DFT results

Crystal; Case; Theory; Bader charge of B (ground state) [e]; Change in the Bader charge of B (from the perfect crystal) [e]
c-BN; complex formed by a magnesium-for-boron substitution and a nitrogen vacancy, charge +2, atom: B with 3 N at 1.46 Å, 1.9 Å from the defect; r2SCAN meta-GGA; 2.13; -0.06